Formula, Symmetry, System, Functional, Remark, Result
tetragonal Ag2LiSbS4, No. 121, -, WC, doubtful: the gap is so narrow that the bands may be inverted, electron effective mass 0.11 m0
orthorhombic CuCo5, No. 65, "under biaxial strain of +2.25% in the (100) plane, other dimensions fixed", HSE, -, magnetization M 1.6 μB/atom
trigonal Ge5SnS5Te, No. 156, -, LDA, doubtful: it includes the strain energy of another functional's geometry, ΔEf -0.2 eV atom⁻¹
orthorhombic ordered Cd0.5Hg0.5S, No. 33, -, Stillinger-Weber (force field), -, V/N 25 Å^3/atom
monoclinic In2Al2BP5, No. 8, +1.2% isotropic strain within the (010) plane, r²SCAN, -, strain-induced change in total energy 3.429 meV/atom; mean in-plane stress (negative in compression) 2.296 GPa
tetragonal Na2CdSiSe4, No. 121, -, GGA-PBEsol, -, median energy of optical transitions 5.253 eV
monoclinic RbAg2AuS2, No. 12, C2/m atomic arrangement with 33% mixed pairs, MACE-MPA-0 (machine-learned potential), -, ΔEf -0.4 eV atom⁻¹
monoclinic Pb2BiNbO6, No. 12, -, GGA-PBEsol, -, average Pb-site bond length (5 nearest neighbors) 2.545 angstrom
hexagonal ordered AlTe0.5Se0.5, No. 186, -, LDA, -, electron effective mass 0.40 m0
rhombohedral CrB3, No. 166, -, GGA-PBEsol, -, V/N 8 Å^3/atom
hexagonal La2GaAl2Ge, No. 187, -, PBEsol+D3, -, density of states within about 0.2 eV of the Fermi energy 0.444 states/eV per atom
tetragonal ScAuHg, No. 123, -, LAK, -, ΔEf -0.3 eV atom⁻¹